We ran r²SCAN on Rb3PbLa4Ta5O21 (P21/m, #11) and found that its theoretical density is 6.61 g/cm3, its energy above the convex hull of competing phases is 45 meV per atom and its E_coh per atom is 6.63 eV per atom.
We ran HSE06+D3 on InSbO2S (Pnma, #62) and found that its calculated direct gap Eg^dir is 2.29 eV, its calculated band-gap energy (incl. SOC) is 1.86 eV, its theoretical density is 6.27 g/cm3 and its energy above the convex hull of competing phases is 90 meV per atom.